Crystal & Symmetry & System & Method & Result \\
\hline
Zn$_2$TeS & R3m & - & r2SCAN+rVV10 & r2SCAN Boltzmann-transport lattice thermal conductivity κ$_l$ along the best-conducting direction at room temperature 10.82 W/m-K \\
LiBa2Al(CN2)4 & P212121 & - & r2SCAN+rVV10 & volume per atom 15 A^3/atom \\
HfTi2N & C2/m & (010) surface & r2SCAN & surface energy σ 2.1 J/m2 \\
Na$_2$Se$_2$O$_7$ & P$\bar{1}$ & - & r2SCAN & mean sound velocity (Debye average) 2.35 km/s; maximum speed of sound in any direction 4.64 km/s; minimum sound velocity over all directions 1.58 km/s; characteristic acoustic impedance of the polycrystalline material 13.2 MRayl; minimum lattice thermal conductivity at room temperature (Cahill model) 0.73 W/m-K \\